At the DFT-PBEsol level, cubic BaAu3Si (space group Pm-3m) (remark: without LO-TO splitting) shows a top zone-centre optical mode of 273 cm-1.

At the MACE-MPA-0 (machine-learned potential) level, cubic K2YO6Br (space group Fm-3m) shows a bulk elastic modulus of 103 GPa.

According to PET-MAD-S 1.6 (machine-learned potential), L12 PdCu3 (space group Pm-3m) (P = 4.5 GPa) (remark: without LO-TO splitting) has a top zone-centre optical mode of 256 cm-1.

According to r²SCAN-L, trigonal NbWVO9 (space group P3m1) has a net magnetic moment μ of 0.17 μB per atom.

According to DFT-PBEsol, Pb2NbO4 (space group I4/mmm) (remark: without LO-TO splitting) has a top zone-centre optical mode of 541 cm-1.

According to DFT-PBEsol, monoclinic K3GaP2O8 (space group C2/m) has a volume of 13.1 Å³ per atom.

According to DFT-HSE06, c-zirconium(IV) nitride (ε_biax = +0.5% in the (110) plane) has a density of 7.114 g cm⁻³, a nearest-neighbor distance averaged over all atoms of 2.205 angstrom, a minimum first-shell coordination distance d_min of N of 2.205 angstrom, a d_max from N to its first coordination shell of 2.654 angstrom and an out-of-plane strain normal to (110) of -0.338 %. Experiment gives unstrained Zr3N4 (cubic (c-Zr3N4), I-43d) a density of 7.15 g/cm³.

At the BEEF-vdW level, trigonal CuAu2NiIn (space group P3m1) (in the CuAu2AgIn lattice) shows a DOS within ~0.2 eV of E_F of 0.630 states/eV per atom.

At the DFT-PBEsol level, Ca2NiP (space group Amm2) (remark: without LO-TO splitting) shows a top zone-centre optical mode of 363 cm-1.

At the DFT-r2SCAN level, MgIn2 (space group C2/c) (remark: doubtful) shows a lowest zone-center optical phonon frequency (negative if imaginary) of 26.70 cm-1.

At the rVV10 level, orthorhombic Ba6ZrSe5S3 (space group Fmm2) shows a theoretical electronic band gap of 1.88 eV.

At the DFT (LDA) level, tetragonal MgPbP2 (space group I-42d) (in the MgGeP2 lattice) shows a theoretical electronic band gap of 0.65 eV.